First-principles data

YScMg (P4/nmm, tetragonal); r2SCAN; zz component of the Y electric-field-gradient tensor in its principal axis system: -2.04 ×10²¹ V/m²; asymmetry parameter η of the Y EFG tensor: 0.00; zz component of the Sc electric-field-gradient tensor in its principal axis system: 0.03 ×10²¹ V/m²; zz component of the Mg electric-field-gradient tensor in its principal axis system: -0.27 ×10²¹ V/m²; asymmetry parameter η of the Mg EFG tensor: 0.00; abs(CQ) for Mg: 1.32 MHz
BaAgInBi2 (I-4m2, tetragonal); r2SCAN+rVV10; zz component of the Ba electric-field-gradient tensor in its principal axis system: 2.24 ×10²¹ V/m²; asymmetry parameter η of the Ba EFG tensor: 0.00; abs(CQ) for Ba: 12.8 MHz; Ba NQR frequency ν_NQR (highest line): 6.38 MHz; zz component of the Ag electric-field-gradient tensor in its principal axis system: -2.17 ×10²¹ V/m²; asymmetry parameter η of the Ag EFG tensor: 0.00